We ran DFT-PBEsol on the band of the antisymmetric Mo-Cl stretch of Cl bonded to Mo (one mode per cell) at the reacting site before the step O-MoCl4* + H2S → O-MoCl3(SH)* + HCl (earlier: MoCl5 binds at O-H and loses Cl as HCl) on (101) surface of α-cristobalite SiO2 with 4.9 Q³ silanols/nm² (supercell cross-section 1.6 nm²) (remark: not checked against measurements) and found that its infrared intensity (per cell, field normal to the surface) is 0.8 km/mol.